Calculated properties

According to r²SCAN molecular dynamics, the recoil ejection of Si from the surface of initially bare β-Si3N4(10-10), then modified (2 N replaced by 3 O: 0.8 per nm²) (kick along the outward normal to the Si atom, which has 3 Si-N and 1 Si-O bonds to the surface and lies 2.20 Å below the highest atom, 1.32 nm² cell at 0 K, one trajectory after a recoil of 22.26 eV) has a kinetic energy of Si along the surface normal at t = 39.12 fs of 4.63 eV, a kinetic energy of Si along the surface normal at t = 49.34 fs of 3.10 eV, a kinetic energy of Si along the surface normal at t = 59.2 fs of 2.21 eV, a kinetic energy of Si along the surface normal at t = 74.84 fs of 1.57 eV, a kinetic energy of Si along the surface normal at t = 89.36 fs of 1.28 eV and a kinetic energy of Si along the surface normal at t = 107.17 fs of 1.05 eV.